DFT results

At the the study of a defect (r2SCAN, against HSE06's band edges) level, interstitial H in YAgTe2 [Pnma] shows an E_form (mid-gap Fermi level, growth conditions favoring the defect) of 1.72 eV and a formation energy of interstitial H⁺ with the Fermi level at the valence band maximum (H2 gas reference) of 1.05 eV.
At the the study of a defect (r2SCAN, against HSE06's band edges) level, H_i in Ag3PSe4 [Pmn2_1] shows an E_form (mid-gap Fermi level, growth conditions favoring the defect) of 1.56 eV.
According to the study of a defect (r2SCAN+rVV10, against HSE06's band edges), Te on I's site in PbThI6 [P-31c] has an E_form (mid-gap Fermi level, growth conditions favoring the defect) of 1.15 eV.
According to the study of a defect (r2SCAN, against HSE06's band edges), H_i in Ca2BiI [Fd-3m] has an E_form (mid-gap Fermi level, growth conditions favoring the defect) of 0.96 eV and a formation energy of interstitial H⁺ with the Fermi level at the valence band maximum (H2 gas reference) of 0.80 eV.